Computed values

crystal  case  method  remark  result
Si(110) surface with each topmost Si atom bonded to one H atom  etch step (*Si)(*SiH)2SiH + NH3(g) → (*SiH)2SiH(NH2) + *SiH (NH3 breaking the Si-Si back bond), 1.25 nm² cell  transition-state theory on HSE06-D3(BJ)//r²SCAN+rVV10  r2SCAN+rVV10 missed its lab check on barriers  log10 of the reaction rate per free site in s⁻¹ from the gas phase at 1 Torr and 25 °C -14.7; log10 of the reaction rate per free site in s⁻¹ from the gas phase at 1 Torr and 250 °C -7.4; log10 of the reaction rate per free site in s⁻¹ from the gas phase at 1 Torr and 600 °C -3.4; log10 of the rate constant in s⁻¹ for reaction from the adsorbed state at 25 °C -9.1
α-cristobalite SiO2(101) with 4.9 single silanols per nm²  etch step (*O)3HfF + HF(g) → (*O)2HfF2···*OH (HF adding across the Hf-O back bond; Hf in place of the reacting Si atom), 1.63 nm² cell  transition-state theory on HSE06-D3(BJ)//r²SCAN+rVV10  r2SCAN+rVV10 missed its lab check on barriers; a lower path may exist  log10 of the reaction rate per free site in s⁻¹ from the gas phase at 1 Torr and 600 °C 4.6; log10 of the rate constant in s⁻¹ for reaction from the adsorbed state at 25 °C 6.7; log10 of the rate constant in s⁻¹ for reaction from the adsorbed state at 250 °C 9.4; log10 of the rate constant in s⁻¹ for reaction from the adsorbed state at 600 °C 10.9